Calculated properties

Within DFT (PBE), GeTiO4 (space group Cmmm) is found to have a heat of formation of -2.32 eV per atom.
Within DFT (LDA), Zr2NS (space group R-3m) is found to have a near-Fermi-level density of states (DOS, window half-width ≈ 0.2 eV) of 0.371 states/eV per atom and an average band velocity magnitude at EF of 5.918 10⁵ m/s.